With r2SCAN meta-GGA, we obtain for Na2MnTiS4 (space group P2/m, #10) a volumetric mass density of 3.07 g/cc, an energy relative to competing phases of 9 meV atom⁻¹, a cohesion energy of 4.13 eV atom⁻¹ and an electronic DOS g(E_F) of 0.17 per eV per atom.